{"formula": "PdPbNaF6", "sg": "#102", "xc": "DFT (r2SCAN)", "V/N [Å^3/atom]": 15.9}